{"formula": "Hf2ZrS3Se3", "sg": "P31m", "case": "sheet, 3 layers", "xc": "MACE-MPA-0+D3(BJ) (machine-learned potential)", "cleavage energy [J m⁻²]": 0.4}
{"formula": "WSTe", "sg": "Pmma", "case": "two-dimensional structure, 2 layers", "xc": "r2SCAN+D3(BJ)", "cleavage energy [J m⁻²]": 0.5}
{"formula": "12H-CdI2", "sg": "P-3m1", "case": "sheet, 3 layers", "xc": "HSE06+D3", "cleavage energy [J m⁻²]": 0.1}
{"formula": "SrCaI4", "sg": "P2/m", "case": "two-dimensional structure, 1 layer", "xc": "HSE06+D3", "cleavage energy [J m⁻²]": 0.1}
{"formula": "ErHCl", "sg": "R-3m", "case": "two-dimensional structure, 2 layers", "xc": "r2SCAN+D3(BJ)", "cleavage energy [J m⁻²]": 0.2}
{"formula": "NbMn2S6", "sg": "C2/m", "case": "sheet, 1 layer", "xc": "rVV10", "cleavage energy [J m⁻²]": 0.4}
{"formula": "ZrTeSe4", "sg": "P2/m", "case": "two-dimensional structure, 1 layer", "xc": "HSE06+D3", "cleavage energy [J m⁻²]": 0.2}
{"formula": "lanthanum iodide", "sg": "Cmcm", "case": "two-dimensional structure, 2 layers", "xc": "r2SCAN+D4", "cleavage energy [J m⁻²]": 0.2}
{"formula": "ZrS3", "sg": "P21/m", "case": "sheet, 1 layer", "xc": "DFT-LDA", "cleavage energy [J m⁻²]": 0.3}
{"formula": "W2STe3", "sg": "Pm", "case": "two-dimensional structure, 2 layers", "xc": "r2SCAN+D3(BJ)", "cleavage energy [J m⁻²]": 0.4}
{"formula": "Na2ZrCl6", "sg": "R-3", "case": "sheet, 2 layers", "xc": "r2SCAN+D3(BJ)", "cleavage energy [J m⁻²]": 0.2}
{"formula": "ZnS2C2O6F6", "sg": "R-3", "case": "two-dimensional structure, 2 layers", "xc": "MACE-MPA-0+D3(BJ) (machine-learned potential)", "cleavage energy [J m⁻²]": 0.1}